Computed values

compound, space group, system, method, remark, result
amorphous Ga2O3, -, "O atom (bonded to 3 Ga; 2.74 Å from the defect) at an O vacancy holding one H (charge +1; as H on metal; the missing O was bonded to 3 Ga; nearest metals Ga at 1.7 Å, Ga at 1.9 Å, Ga at 2.8 Å, Ga at 2.9 Å and Ga at 3.2 Å)", LAK on r2SCAN geometries, such values missed their lab check; a learned potential made the glass, ¹⁷O NMR quadrupolar coupling parameter C_Q 6.83 MHz
reaction Hf(cyclo[CCHCHCHCH])(NH)Cl* → Hf(NH)Cl* + cyclo[CCHCHCHCH]* on Hf/N-terminated HfN(100), -, -, optB88-vdW//rev-vdW-DF2, the same calculation in rev-vdW-DF2 missed its lab check; the saddle has no imaginary mode on a rigid slab; a much lower path may exist; DFT didn't follow the whole path, reaction barrier measured from the adsorbed reactant 2.27 eV
non-crystalline Ga-Zn oxide of metal composition Ga:Zn = 1:2, -, "O atom (bonded to 1 Ga and 3 Zn; 2.83 Å from the defect) at an O vacancy with one H 3.9 Å away (charge -1; as H on metal; the missing O was bonded to 1 Ga and 3 Zn; the metals nearest to the vacant site are Zn at 1.5 Å, Zn at 1.6 Å, Zn at 1.8 Å, Zn at 2.0 Å and Zn at 3.3 Å)", r2SCAN meta-GGA, "such values missed their lab check; a learned potential made the glass; metals trap two of the electrons, and in HSE06 such forms are almost never as stable as charge +1", ¹⁷O NMR quadrupolar coupling parameter C_Q -1.64 MHz; EFG tensor asymmetry 0.12
bare (110)-oriented copper surface, -, "O atom (in OH; bonded to H, and to 2 Cu of the surface) of the adsorbed product of the step H2O → OH* + H* (H2O dissociates at a bond to H), at a coverage of 0.93/nm²", PBEsol ΔSCF on r2SCAN+rVV10 geometries, the product may have lower forms, "O 1s binding energy (referenced to the Fermi level, calibrated to one measured line) 530.58 eV"
BN, F-43m, "N-on-B antisite defect, charge -1, spin 1/2, about Cs symmetry, nucleus: N with 1 N at 1.43 Å and 3 B at 1.54 to 1.61 Å, 2.87 Å from the atom with the most spin, mean of 2 alike", HSE06 hybrid DFT, -, smallest-magnitude principal value of the ¹⁴N hyperfine tensor 1.48 MHz; ¹⁴N A-tensor eigenvalue of intermediate magnitude 1.83 MHz; A(¹⁴N) principal value (largest in magnitude) 10.6 MHz; core-polarization correction to the ¹⁴N Fermi-contact hyperfine coupling -2.17 MHz
NiSi2, Fm-3m, "K migration by the vacancy mechanism, on Si's site, paired with a vacancy of Si", PBEsol on r2SCAN geometries, not checked against measurements, impurity–vacancy binding energy (positive if attractive) 1.82 eV
initially clean monoclinic WO3(001) with 2.8 O atoms per nm² replaced by S, -, surface unit cell of 1.08 nm², r2SCAN+rVV10, -, "Ev of the slab's upper half relative to E_vac -7.50 eV; lowest empty level of the top half of the slab, measured from vacuum -6.23 eV"
O vacancy in amorphous In–Nb–O with a cation ratio In:Nb of 5:1, -, site average, HSE06 hybrid DFT, a learned potential made the glass; not checked against measurements; only 5 of 12 sites gave a value; in r2SCAN it would probably ionise first at most sites; a larger cell would probably lower r2SCAN's barrier at most sites, "smallest single-jump barrier for the vacancy to move, charge 0 1.56 eV"
H-covered Si(001)-2×1, -, "reaction CH3(g) + H* → CH4(g) (abstraction by a radical) at a surface Ge atom next to Ge, 2.36 nm² cell", HSE06-D3(BJ)//r2SCAN+rVV10 with a CCSD(T) cluster correction, r2SCAN+rVV10 missed its lab check on barriers, "E_act (adsorbed reactants → TS) 0.11 eV; energy of the transition state with respect to the infinitely separated reactants -0.03 eV; reverse barrier from the adsorbed products 1.59 eV; overall barrier Eb (biggest climb from any state to a downstream state, up to and including desorption) 0.14 eV"
MoSi2, I4/mmm, "bound P–vacancy pair, with the vacancy on the Mo site,, P coordination: 7 Si + 1 Mo, incl. E_f of the Mo vacancy, μ_P from P2(g), μ_Mo from elemental Mo", r2SCAN+rVV10 on rescaled r2SCAN geometries, not checked against measurements; vacancy energies converge slowly with the cell's size in this crystal, E_sol (no ZPE) 4.77 eV; ΔE_sol (with r2SCAN ZPE correction) 4.80 eV
otherwise hydrogen-covered silicon (001)-(2×1) surface, -, "reaction PHC(CH3)3* → PH2* + CH2C(CH3)2(g) (β-hydride elimination; the group's β H atom goes to the P atom that bore the alkyl) at the two atoms of one dimer (Si-PHC(CH3)3 and Si-H), surface cell area 2.36 nm²", transition-state theory on RPBE//r2SCAN+rVV10, not checked against measurements; a lower path may exist; a structure isn't fully relaxed, log10 of k in 1/s for the activated step at a temperature of 400 °C 1.6; log10 of k in 1/s for the activated step at a temperature of 600 °C 4.6; log10 of k in 1/s for the activated step at a temperature of 800 °C 6.5; log10 of k in 1/s for the activated step at a temperature of 1000 °C 7.8
wurtzite AlN, P6_3mc, "Li incorporated on the Al sublattice adjacent to B incorporated on the Al sublattice, charge -1, C1 symmetry, atom: the defect's B, with 4 N as neighbours", r2SCAN meta-GGA, further local modes may be missing, highest single-atom vibrational wavenumber with all other atoms frozen 686 1/cm; Einstein wavenumber along the intermediate principal axis (all other atoms fixed) 626 1/cm; single-atom vibrational frequency in the softest direction with all other atoms frozen 544 1/cm
non-crystalline Ga-Zn oxide of metal composition Ga:Zn = 1:1, -, "O atom (bonded to 2 Ga and 1 Zn; 2.96 Å from the defect) at an O vacancy holding one H (charge -1; as H on metal; the missing O was bonded to 1 Ga and 2 Zn; nearest metals Ga at 1.7 Å, Zn at 2.0 Å, Zn at 2.3 Å, Zn at 2.8 Å and Ga at 3.6 Å)", r2SCAN meta-GGA, "not checked against measurements; a learned potential made the glass; it may ionize in a larger cell; metals trap two of the electrons; without the cell's charged background, about 0.2 eV higher per unit of positive charge; with the core hole its sign may differ", "O 1s binding energy shift without final-state effects, relative to the O average in the defect-free film 0.03 eV; initial-state oxygen 1s core-electron binding energy minus that of the same atom without the defect 0.08 eV"
amorphous In-Ga-Zn oxide (In:Ga:Zn = 1:2:1), -, "O atom (neighbours Ga at 1.92 Å (which has 4 O), In at 2.23 Å (4 O), In at 2.23 Å (6 O); 3.18 Å from the defect) at an O vacancy with one H 3.8 Å away (charge 0; as H on metal; the missing O was bonded to 1 In and 2 Ga; the metals nearest to the vacant site are In at 1.5 Å, Ga at 1.8 Å, Zn at 2.3 Å, Ga at 2.8 Å and Zn at 3.7 Å)", HSE06 on r2SCAN geometries, not checked against measurements; a learned potential made the glass; this form is never the stable one in HSE06, one-third of the trace of the ¹⁷O hyperfine tensor -35.9 MHz; principal ¹⁷O HFCC (smallest in magnitude) -19.0 MHz; ¹⁷O hyperfine tensor eigenvalue of second-largest magnitude -19.2 MHz; principal ¹⁷O HFCC (largest in magnitude) -69.4 MHz
bare anatase TiO2(101), -, "N atom (bonded to 2 H and N, and to Ti of the surface) of intact adsorbed N2H4, coverage 0.86 per nm²", PBEsol ΔSCF on r2SCAN+rVV10 geometries, -, "N 1s core ionization energy (relative to the vacuum level of the surface with no adsorbate, calibrated using one experimental peak) 406.16 eV"
"rearranged form of fluorinated α-Al2O3(1-102), with terminal F and bridging F, after adsorbing 4.9 HF per nm²", -, surface unit cell of 1.22 nm², r2SCAN+rVV10, "a rebuilt layer, which a real surface needn't reach", average Bader charge on added H atoms coordinated to 1 O 0.65 e; mean H-O bond length for added H bonded to 1 O 0.973 Å
non-crystalline In-Ga oxide of metal composition In:Ga = 2:1, -, "O atom (bonded to 3 In and 1 Ga at 1.92 to 2.39 Å), quenched structure 5, no defects", LAK on r2SCAN geometries, such values missed their lab check; a learned potential made the glass, ¹⁷O NMR quadrupolar coupling parameter C_Q 2.44 MHz
gaseous Co(EtCp)F, -, name: (ethylcyclopentadienyl)fluorocobalt, G0W0@ωB97X-D3(BJ)//ωB97X-D3(BJ), not checked against measurements, "BE of occupied level 25 (levels counted from the highest, degeneracies grouped) 14.4 eV; BE of occupied level 26 (levels counted from the highest, degeneracies grouped) 14.4 eV; BE of occupied level 27 (levels counted from the highest, degeneracies grouped) 14.5 eV; BE of occupied level 28 (levels counted from the highest, degeneracies grouped) 14.9 eV; BE of occupied level 29 (levels counted from the highest, degeneracies grouped) 15.1 eV; BE of occupied level 30 (levels counted from the highest, degeneracies grouped) 15.5 eV"
amorphous In-Ga oxide (In:Ga = 1:5), -, "O atom (bonded to 1 In and 2 Ga; to 1 In and 1 Ga without the defect; 2.56 Å from the defect) at an O vacancy (charge 0; the missing O was bonded to 4 Ga; nearest metals Ga at 1.5 Å, Ga at 2.0 Å, Ga at 2.3 Å, Ga at 2.4 Å and Ga at 3.3 Å)", LAK on r2SCAN geometries, such values missed their lab check; a learned potential made the glass, ¹⁷O NMR quadrupolar coupling parameter C_Q 5.51 MHz
first activated complex in the rupture of the Si–N bond of SiF3–N(SiH3)2 (a cluster mimicking silicon nitride) by HF2⁻ in aqueous medium, -, "4 further explicit waters, etchant at 1 mol/L, associative path; at this point: Si-F forms", ωB97M-V/SMD//B3LYP-D4, -, "bond order (Wiberg) of the Si–N linkage to the departing fragment 0.81; net atomic charge of the silicon centre from intrinsic atomic orbitals 2.03 e; IAO partial charge of the leaving nitrogen atom -1.35 e; WBI(Si–F, forming) 0.12"
β-Si3N4(10-10) with 4.5 × 10¹⁴ NH2/cm² and 4.5 × 10¹⁴ NH/cm², -, "etch step (*N)2Si(OH)2 + H2O(g) + H2O(g) → (*N)Si(OH)3 + *NH + H2O(g) (H2O breaking the Si-N back bond, with a second H2O as the proton's relay; once the site has reacted with 1 H2O), 1.32 nm² supercell", rev-vdW-DF2//r2SCAN+rVV10, r2SCAN+rVV10 missed its lab check on barriers, E_act (adsorbed reactants → TS) 2.43 eV; ETS (relative to separated reactants) 1.07 eV; reverse barrier from the adsorbed products 1.66 eV
monoclinic ZrO2, -, "Sr incorporated on the Zr sublattice, charge -1, spin 1/2, about C1 symmetry, nucleus: Zr with 7 O at 2.03 to 2.44 Å, 2.04 Å from the atom with the most spin", HSE06 hybrid DFT, this charge is never the stable one; the isotropic part is numerically unsure by about 3 MHz; the isotropic part lacks core polarization, A(⁹¹Zr) principal value (smallest in magnitude) 13.5 MHz; A(⁹¹Zr) principal value (middle in magnitude) 14.9 MHz; zirconium-91 principal hyperfine coupling (largest in magnitude) 16.5 MHz
hexagonal GaN, -, "Cd incorporated on the Ga sublattice adjacent to Cd incorporated on the Ga sublattice, μ_tot(q = -1) = 1 μB, μ_tot(q = -2) = 0 μB", HISS, the pair isn't bound at some charges; this method missed its lab check, trap level Et − Ev (-/2-) 1.64 eV; trap depth Ec − Et (-/2-) 2.42 eV
"O-doped AlSb (F-43m, 2.7×10²⁰ cm⁻³, 1.56% of Sb sites substituted)", -, "periodic neutral doping, host r2SCAN-rVV10 lattice, site symmetry 3m, without spin-orbit coupling", TASK on r2SCAN geometries, not checked against measurements, total moment μ_tot per dopant 1 Bohr magnetons; site-projected magnetic moment of O 0.03 Bohr magnetons; mag. moment on the atoms bonded to O 0.21 Bohr magnetons
(001) superlattice composed of the perovskites SrZrO3 and BaZrO3, -, "m = 1, n = 1 alternating cation planes, zero-stress cell, space group P21/m, pseudocubic axes with a ≤ b, one domain, 0 K, fixed strain", r2SCAN+rVV10 with PBEsol's Born charges and ε∞, not checked against measurements; its symmetry isn't settled, average total (electronic + ionic) dielectric constant 40.1; out-of-plane εs 41.8; static relative permittivity along the a axis 39.2; εb(0) 39.4; zero-frequency relative permittivity for E ∥ c 41.7
HfSiO4, I41/amd, "Si on Hf's site next to interstitial H, charge 0, spin 1/2, about C1 symmetry, nucleus: H with 1 O at 0.98 Å, part of the defect, 2.31 Å from the atom with the most spin", PBEsol on HSE06 geometries, this charge is never the stable one, A_iso(¹H) -4.29 MHz; ¹H anisotropic hyperfine constant b (A∥ = a + 2b) 11.7 MHz; local spin population from Voronoi analysis 0.095 electrons
freestanding rutile-type SnO2 (P42/mnm) nanosheet with (110) faces and a thickness of 6 cation layers, -, "2×1 surface cell, unpassivated surfaces, 2 In_Sn and 1 V_O per 43 Å² supercell, dopants in the first (outermost) cation layer", r2SCAN+rVV10, not checked against measurements, mean In ECoN 5.0; mean distance from In to its bonded neighbours 2.125 Å; mean Bader charge qB of indium 1.94 e; shortest In–In distance 3.67 Å; minimum In–oxygen vacancy separation 2.13 Å; average bond vector change in regions remote from the dopants 0.01 Å
4H-SiC, -, "vanadium incorporated on the Si sublattice adjacent to B incorporated on the C sublattice, 4H polytype, charge -1, spin 1/2, on the quasi-cubic site of C and the quasi-cubic site of Si, about Cs symmetry, nucleus: V with 3 C at 1.97 to 1.98 Å and 1 B at 2.00 Å, part of the defect and with the most spin", DD-PBE0 on HSE06 geometries, a mean over unlike nuclei or directions; sensitive to the k-mesh, local spin population from Voronoi analysis 0.964 electrons
an extra Be atom in amorphous Cu50Ta50, -, "relaxed from the largest voids, mean over sites", r2SCAN meta-GGA, a learned potential made the glass, m_Be at the local minimum 0 Bohr magnetons; equilibrium distance between Be and the closest atom 2.11 Å
the Wulff shape of monoclinic (P21/c) Hf0.5Zr0.5O2, -, "with water at a chemical potential of -1.5 eV from a free molecule's energy at 0 K, built from the faces (-101), (-111), (001), (010), (011), (100), (101), (110), (111)", r2SCAN+rVV10, not checked against measurements, (111) surface area fraction 20 %
gaseous RhH(CH3O)(MeCp), -, -, ωB97X-D3(BJ), -, net dipole moment 3.48 D
gas-phase insertion SiH(N(CH3)2)3 + SiF2 → CH3N(CH3)Si(N(CH3)2)(SiHF2)N(CH3)CH3, -, -, ωB97M-V//ωB97X-D3(BJ), -, ΔrH(298 K) -104.6 kJ mol⁻¹; ΔG of reaction at 100 °C and 1 bar -43.7 kJ mol⁻¹; ΔG of reaction at 200 °C and 1 bar -26.6 kJ mol⁻¹; ΔG of reaction at 300 °C and 1 bar -9.5 kJ mol⁻¹; ΔG of reaction at 400 °C and 1 bar 7.5 kJ mol⁻¹